DFT results

* MoP [P-6m2, no. 187], F bound to the Mo vacancy, F coordinated by 2 Mo and 4 P: DFT-r2SCAN shortest fluorine-molybdenum distance 2.12 Å, shortest fluorine-phosphorus distance 2.47 Å, off-center displacement of F from the vacancy at the nearest ideal Mo site 1.52 Å